{"compound": "a-InGaZnO (In:Ga:Zn = 1:1:4)", "system": "O atom (neighbours Ga at 1.82 Å (which has 4 O), Zn at 1.90 Å (3 O), Zn at 1.95 Å (4 O); 3.13 Å from the defect) at an O vacancy (charge 0; the missing O was bonded to 3 Zn; nearest metals Zn at 1.6 Å, Zn at 1.7 Å, Zn at 2.1 Å, Zn at 3.0 Å and Zn at 3.0 Å), broadened by 1 eV, energy scale aligned to the experimental peak of ZnO", "method": "LAK with a full core hole on r²SCAN geometries", "remark": "not checked against measurements; a learned potential made the glass", "O K-edge σ_abs at peak 1 of 3 [Mb]": 0.94, "X-ray absorption cross-section σ at the 2nd of 3 O K-edge peaks [Mb]": 0.56, "O K-edge XAS peak height (absolute cross section, 3rd of 3 peaks) [Mb]": 0.54}
{"compound": "reaction Ti(N(CH3)2)3(Cp)* → Ti(CH3NCH2)(N(CH3)2)2(Cp)* + H* on Si/Ti-terminated C54-TiSi2(131) (axes a < b < c)", "method": "optB88-vdW//rev-vdW-DF2", "remark": "this method puts whole depositions too far uphill; an adsorbate's ring lies on the surface, and has nearly left its metal; a bond is so stretched that an adsorbate may be little more than its pieces", "reaction energy with each species adsorbed separately [eV]": -0.38}
{"compound": "complexation reaction [ReO3(OH)(H2O)] + C3H4O4 → [ReO3(C3H3O4)(H2O)2] in water", "system": "ligand, in any protonation state: malonate", "method": "r²SCAN-D4/SMD//B3LYP-D4 with 12 explicit outer waters", "remark": "not checked against measurements, and ωB97M-V/SMD's mean absolute error on binding constants is 2.5 log units; a species may have a lower form", "logarithmic equilibrium constant log K at 25 °C": -4.1}
{"compound": "F-covered AlN(0001) (3 F per 4 topmost Al)", "system": "surface Al atom (bonded to 3 N, and to Cl of the adsorbate; 1.8 Å below the adsorbate-free surface's top heavy atom; one of 2 alike) beside intact adsorbed SiH2Cl2, at a coverage of 1.00/nm²", "method": "HSE06 ΔSCF on r²SCAN+rVV10 geometries", "remark": "its lab check passed, but had no case like this; the slab has an unscreened polarization field; the slab's own field lowers the top's lines by roughly 0.55 eV against the substrate's; its calibration, in a metal, may not carry over; at best metastable, as a reacted form is lower; a bond of the surface opens", "Al 2p3/2 binding energy (referenced to the vacuum level of the adsorbate-free surface, calibrated to one measured line) [eV]": 80.46}